First-principles data

compound	symmetry	method	result
Ti3TeO8	#1	DFT (r2SCAN)	elastic tensor component C11 32.7 GPa; elastic tensor component C12 7.9 GPa; elastic tensor component C13 0.6 GPa; elastic tensor component C22 20.7 GPa; elastic tensor component C23 -1.8 GPa; elastic tensor component C33 19.1 GPa
PuCoO4	#65	r2SCAN+U	Co spin moment magnitude (with SOC) 2.53 Bohr magnetons; Pu spin moment magnitude (with SOC) 1.90 Bohr magnetons
TiSc2CoO6	#146	r2SCAN+U	V/N 11 Å^3/atom
CrInBa2Te5	#36	r2SCAN+rVV10	n-type DOS effective mass 1.6 mₑ; effective density of states at the conduction band edge at room temperature 5.2e+19 cm^-3; energy of the next same-spin conduction band above the lowest conduction band 0.29 eV; effective mass of holes 0.52 mₑ; effective hole mass for density of states calculations 0.68 mₑ; effective density of states for holes at room temperature 1.4e+19 cm^-3
thenardite-type cadmium orthosilicate	-	DFT (r2SCAN)	valence-band separation E_v1 − E_v2 0.00 eV
Ag2SrF8	#82	DFT (r2SCAN)	conduction-band effective mass parallel to the ab plane 12 mₑ
Zn16MgCa2	#160	DFT (r2SCAN)	shortest Zn–Zn bond length 2.57 angstrom; minimum Mg–Zn interatomic distance 2.70 angstrom; minimum Ca–Zn interatomic distance 2.99 angstrom
HgNa2Te2	#72	hybrid DFT (HSE06)	theoretical band-gap energy 1.3 eV